Simulation summary

[ωB97X-D3(BJ)] gaseous GeCl2(CO)⁻, doublet, in loosely held pieces, anion of: carbonyldichlorogermanium: Hirshfeld charge q(Ge) = -0.19 e, Hirshfeld charge per Cl atom = -0.37 e, spin population (Hirshfeld) of the germanium atom = 0.85, Hirshfeld ρ_s per Cl atom = 0.07